Compound; Space group; Method; Result
Zn4In; Cmcm; r2SCAN; "absorption of a small sphere in water (400 to 700 nm) 4.0 μm²/μm³; absorption of a small sphere in water (700 to 1350 nm) 1.3 μm²/μm³"
Li6Nb2O7; P-1, no. 2; r2SCAN+SOC; "valence spin splitting 0.00 meV; valence spin splitting coefficient α 0.00 eV Å; conduction spin splitting 0.00 meV; conduction spin splitting coefficient α 0.00 eV Å"